DFT results

formula & symmetry & functional & formation energy [eV/atom] & expt. \\
\hline
rhombohedral ZnBa$_{2}$TeO$_{6}$ & R$\bar{3}$m & r2SCAN & -2.21 & - \\
Li2CdGeTe4 & I-42m & HSE06 & -0.62 & - \\
trigonal Rh$_{2}$TcTi$_{3}$ & P$\bar{3}$m1 & r2SCAN & -0.80 & - \\
orthorhombic CoLa$_{2}$C & Immm & r2SCAN & -0.18 & - \\
hexagonal palladium silicide & - & r2SCAN & -0.68 & formation enthalpy -240 kJ/mol (298 K) \\
NaSbS2 & C2/m & r²SCAN+rVV10 & -0.79 & - \\
orthorhombic BaCuVO$_{7}$P & Pnma & r²SCAN+U & -2.44 & - \\
orthorhombic NiTi$_{2}$Zr & Cmcm & r2SCAN & -0.22 & - \\